compound & system & method & remark & log10 of the ZPE-corrected forward rate constant in s⁻¹ at 125 °C & log10 of the ZPE-corrected forward rate constant in s⁻¹ at 400 °C \\
\hline
dangling bond of C3≡Si• type near the Al₂O₃/4H-SiC(0001) interface & 0.8 Å into the 4H-SiC from interface 1, the Si face, (0001), of 4H-SiC against Al2O3, total charge +1, reaction: Si-H + H on an anion → bare Si + H2 & HSE06 + transition-state theory with a kT/h prefactor & one path at one site in one model; this method missed its lab check & -6.3 & 1.8 \\